| Formula | Case | Method | Remark | Ga 1s XPS binding energy shift (initial-state approximation) referenced to the mean of all Ga sites in the defect-free film [eV] | Ga 1s binding energy shift in the initial-state approximation, relative to the same atom without the defect [eV] |
|---|---|---|---|---|---|
| a-Ga-Zn-O (cation ratio Ga:Zn = 5:1) | Ga atom (bonded to 5 O; 3.26 Å from the defect) at interstitial H (charge -1; as H on metal; nearest metals Ga at 1.7 Å, Ga at 1.9 Å, Ga at 2.7 Å, Ga at 3.3 Å and Ga at 3.4 Å) | DFT (r2SCAN) | not checked against measurements; a learned potential made the glass; usually not the lowest form at this charge; without the cell's charged background, about 0.2 eV higher per unit of positive charge; with the core hole its sign may differ | 0.26 | -0.14 |
| a-In-Ga-O (cation ratio In:Ga = 1:2) | Ga atom (bonded to 5 O; 2.23 Å from the defect) at an O vacancy (charge +2; the missing O was bonded to 1 In and 2 Ga; nearest metals Ga at 2.1 Å, Ga at 2.2 Å, In at 2.9 Å, In at 3.3 Å and Ga at 3.4 Å) | DFT (r2SCAN) | not checked against measurements; a learned potential made the glass; without the cell's charged background, about 0.2 eV higher per unit of positive charge; with the core hole its sign may differ | 0.37 | 0.61 |